Within r2SCAN meta-GGA, IrPTe (P2_13, cubic) is found to have a V/N of 18.6 Å³ per atom.
Ac2O2Te (I4/mmm) was studied in r2SCAN meta-GGA, where its V/N equals 24.7 Å³ per atom.
Bi2CoY6 (P2_1/c, monoclinic) was studied in r2SCAN meta-GGA, where its max. atomic moment equals 0.54 μ_B, its saturation magnetisation μ_0M_s equals 0.00 T, its absolute DOS spin polarization at E_F equals 0.0 % and its ferromagnetic stabilization energy relative to the lowest competing magnetic order equals -34 meV per magnetic atom.
Within r2SCAN meta-GGA, Au4TlIn4 (I422) is found to have a net magnetic moment μ of 0.00 μB/atom.
Within r2SCAN meta-GGA, Fe3Rh (Pm-3m) is found to have a max. atomic moment of 3.15 μ_B, a saturation magnetisation μ_0M_s of 2.24 T, an absolute DOS spin polarization at E_F of 66 % and a ferromagnetic stabilization energy relative to the lowest competing magnetic order of 47 meV per magnetic atom. In the lab, Fe0.75Rh0.25 (alloy) shows a saturation moment per atom of 2.39 μB (0 K).
Within r2SCAN meta-GGA, Ba2TiReO6 (P4/mmm) is found to have a net magnetic moment μ of 0.00 μB/atom.
Heusler SnHfCo2 (Fm-3m, cubic) (double counting: fixed, kelvin: 600) was studied in PBEsol+DMFT at 600 K with a fixed double counting, paramagnetic, where its DMFT-calculated electronic gap of the paramagnet equals 0.0 eV, its mass renormalisation factor within DMFT equals 2.1, its DMFT electronic specific heat coefficient per formula unit equals 24.7 mJ/(mol K²), its maximum persistent local magnetic moment along one axis in the paramagnetic state (DMFT) equals 0.6 μ_B and its largest unscreened (instantaneous) local moment along one axis within DMFT equals 1.44 μ_B.
Mg2SiO4 (Cmc2_1, orthorhombic) was studied in r²SCAN0, where its ΔH_f equals -2.93 eV per atom. In the lab, Mg2SiO4 (Pnma) shows a formation enthalpy of -2174 kJ/mol (298 K).
Within a study of an altermagnet's splitting in HSE06 (with r²SCAN+U+rVV10's k-mesh correction), WOCl3 (P-42_1m, tetragonal) is found to have an average altermagnetic splitting ⟨ΔE⟩ from HSE06 of 0.003 eV.
Ba2BeF6 (I4/mmm) was studied in r²SCAN0, where its V/N equals 13.6 Å³ per atom.
TaCuLi2Se4 (Pma2, orthorhombic) was studied in HSE06 hybrid DFT, where its calculated min. direct gap equals 3.01 eV, its ρ_calc equals 4.22 g/cm^3 and its E_compound − E_competing phases equals 2 meV/atom.
ZrAgCsTe3 (Cmcm, orthorhombic) was studied in DFT (PBE), where its ΔH_f equals -0.79 eV per atom.